Calculated properties

- (001)-oriented polar orthorhombic Hf0.5Zr0.5O2 (space group Pca2_1) between short-circuited titanium-terminated TiN(111) electrodes, 8 cation planes thick, ordered alloy, rock-salt TiN strained to fit the film, abrupt single-domain model, polarization counted from cubic fluorite, with Sc in place of all the outermost cations and 1/2 O removed for each outermost cation at its top interface, polarized away from the top interface: PBEsol with a finer k-mesh on r2SCAN+rVV10 geometries (remark: the same calculation in HSE06 missed its lab check; the film became distorted at an interface) electron barrier height for polarization directed away from the interface 1.77 eV, electron barrier height for polarization directed toward the interface 0.29 eV, hole barrier Φ_h at the interface with negative bound polarization charge 2.25 eV, Φ_p (P pointing toward the interface) 3.73 eV